- NaAuF₄ (#84): r2SCAN meta-GGA net magnetic moment μ 0.00 μB per atom